First-principles data

r2SCAN meta-GGA run on ScInCl4Br2 [C2] finished: me* = 1.25 m0
r2SCAN meta-GGA run on SrLa2ZrO6 [R-3] (remark: doubtful) finished: me* = 0.60 m0
HSE06 hybrid DFT run on BaCdBiBr [R-3m] (remark: doubtful: the gap is so narrow that the bands may be inverted) finished: me* = 0.07 m0
N12 run on AuIrSe2 [R-3m] finished: me* = 0.29 m0
mTASK run on Rb2YScSe4 [P2/m] (remark: doubtful) finished: me* = 0.94 m0
DFT-LDA run on Zn5CdS2Se4 [P1] finished: me* = 0.10 m0
HSE06 hybrid DFT run on Cd5HgTe6 [P31m] finished: me* = 0.09 m0
TASK run on LiBeP [F-43m] finished: me* = 0.29 m0
DFT (PBEsol) run on ordered Rb1.25Li0.75O [P-43m] finished: me* = 0.40 m0
r²SCAN+D3(BJ)-ATM run on BaHfAs2O8 [C2/m] (remark: doubtful) finished: me* = 0.50 m0
r²SCAN+SOC run on NaAg2GaCl6 [R3] finished: me* = 0.43 m0
mTASK run on FeTeSe [Pmn21] finished: me* = 1.44 m0
r²SCAN+D3(BJ) run on Rb2CdI3Cl [Immm] finished: me* = 0.45 m0
r²SCAN+D3(BJ) run on SbPSSe2 [Cm] (remark: doubtful) finished: me* = 0.26 m0
r²SCAN+D3(BJ)-ATM run on NaBiHf2O6 [R3] finished: me* = 0.58 m0
DFT-LDA run on Ca2MgTeO6 [C2/m] finished: me* = 0.52 m0